First-principles data

With HSEsol, we obtain for a neutral Lu-on-Rh antisite (next to 6 Lu and 3 Sn) in LuRhSn [P31m] (27-atom cell) a D(E) averaged from about 0.4 eV below to about 0.4 eV above E_F of 0.374 states/eV per atom.

With MVS, we obtain for the neutral Au vacancy in cubic Hf3AuN [Pm-3m, No. 221] (40-atom simulation cell) a D(E) averaged from about 0.4 eV below to about 0.4 eV above E_F of 0.470 states/eV per atom.

Calculations on a neutral Ca vacancy in SrCaCu2P2 [P-3m1] (24-atom cell) with AM05 yield a D(E) averaged from about 0.4 eV below to about 0.4 eV above E_F of 0.226 states/eV per atom.

Calculations on substitutional Al on the Ge site (site 3 of 3) in rhombohedral SnGe3 [R-3m, No. 166] (doped with 16.7% aluminum) with HSE03 yield a D(E) averaged from about 0.4 eV below to about 0.4 eV above E_F of 0.184 states/eV per atom.

With r²SCAN, we obtain for Cu6SnO8 [Fm-3m] a D(E) averaged from about 0.4 eV below to about 0.4 eV above E_F of 0.431 states/eV per atom.

Calculations on a neutral In-on-Te antisite defect in hexagonal Y10In3Te3 [P-62m, No. 189] (32-atom simulation cell) with GGA-PBEsol yield a D(E) averaged from about 0.4 eV below to about 0.4 eV above E_F of 0.874 states/eV per atom.

Calculations on tetragonal SrCuO2 with mBEEF yield a D(E) averaged from about 0.4 eV below to about 0.4 eV above E_F of 0.179 states/eV per atom.

With r²SCAN, we obtain for substitutional As on the N site (next to 1 Mo and 5 Ta) in monoclinic Ta3MoN4 [P2/m, No. 10] (sublattice concentration 1/16) a D(E) averaged from about 0.4 eV below to about 0.4 eV above E_F of 0.325 states/eV per atom.

Calculations on Fe substituting for Ni (next to 3 Al, 1 Cu, 4 Hf and 3 Ni) in Hf2Ni3CuAl2 [P3m1] (16.7% Fe) with DFT-LDA yield a D(E) averaged from about 0.4 eV below to about 0.4 eV above E_F of 0.625 states/eV per atom.

Calculations on substitutional Nb on the Ga site in h-GaTe (sublattice concentration 1/16) with rVV10 (remark: doubtful: a missing or small moment may come from starting with too little spin, or none) yield a D(E) averaged from about 0.4 eV below to about 0.4 eV above E_F of 0.185 states/eV per atom.

Calculations on tetragonal Ir5GaAl4 [P4/mmm, No. 123] with HSE yield a D(E) averaged from about 0.4 eV below to about 0.4 eV above E_F of 0.240 states/eV per atom.

Calculations on cubic CrFe4Rh [F-43m, No. 216] with HSE yield a D(E) averaged from about 0.4 eV below to about 0.4 eV above E_F of 0.527 states/eV per atom, a spin polarization P close to the Fermi level of -27.91 % and a maximum atom-resolved spin moment of 3.600 μB.

Calculations on substitutional In on the Sb site in tetragonal Sn4SbAs2 [I-42m, No. 121] (sublattice concentration 1/5) with GGA-PBEsol yield a D(E) averaged from about 0.4 eV below to about 0.4 eV above E_F of 0.338 states/eV per atom.

Calculations on substitutional Sb on the S site in hexagonal Ti2N2S [P6_3/mmc, No. 194] (sublattice concentration 1/6) with GGA-PBEsol yield a D(E) averaged from about 0.4 eV below to about 0.4 eV above E_F of 0.186 states/eV per atom.

With GGA-PBEsol, we obtain for the neutral Pd vacancy in orthorhombic BaPd2Ga [Pmmn, No. 59] (32-atom simulation cell) a D(E) averaged from about 0.4 eV below to about 0.4 eV above E_F of 0.403 states/eV per atom.

With GGA-PBEsol, we obtain for Ti5V3C4 [Cm] a D(E) averaged from about 0.4 eV below to about 0.4 eV above E_F of 0.704 states/eV per atom.

Calculations on tetragonal V3W [P4/mmm, No. 123] with HISS yield a D(E) averaged from about 0.4 eV below to about 0.4 eV above E_F of 1.047 states/eV per atom.

With HSE, we obtain for substitutional Si on the Sn site in rhombohedral SnGe11 [R3, No. 146] (sublattice concentration 1/4) a D(E) averaged from about 0.4 eV below to about 0.4 eV above E_F of 0.015 states/eV per atom.

With DFT-LDA, we obtain for the neutral Sn vacancy (site 3 of 3) in trigonal Au4Ga3Sn3 [P3m1, No. 156] (40-atom simulation cell) a D(E) averaged from about 0.4 eV below to about 0.4 eV above E_F of 0.352 states/eV per atom.

With r²SCAN, we obtain for MgAu8Ga2 [P-1] (remark: doubtful) a D(E) averaged from about 0.4 eV below to about 0.4 eV above E_F of 0.243 states/eV per atom.

With AM05, we obtain for substitutional Sn on the Ge site (site 1 of 2) in tetragonal La8Ge5Te [I-4, No. 82] (sublattice concentration 1/10) a D(E) averaged from about 0.4 eV below to about 0.4 eV above E_F of 0.735 states/eV per atom.

With MGGAC, we obtain for a neutral Al-on-Ru antisite defect (next to 8 Al, 1 Ni and 5 Ru) in tetragonal Ru2NiAl2 [I4mm, No. 107] (25-atom simulation cell) a D(E) averaged from about 0.4 eV below to about 0.4 eV above E_F of 0.812 states/eV per atom.

Calculations on tetragonal NpIr2Si2 [P4/nmm, No. 129] with DFT-LDA (remark: not the ground state) yield a D(E) averaged from about 0.4 eV below to about 0.4 eV above E_F of 1.730 states/eV per atom, a spin polarization P close to the Fermi level of 68.81 % and a maximum atom-resolved spin moment of 3.285 μB.

Calculations on W substituting for V in B2 VRu [Pm-3m] (1 in 16) with HSE yield a D(E) averaged from about 0.4 eV below to about 0.4 eV above E_F of 0.857 states/eV per atom.